According to r2SCAN+rVV10, Co2PtAl4 (C2/m) has a near-Fermi-level density of states (DOS, window half-width ≈ 0.4 eV) of 0.398 states/eV per atom.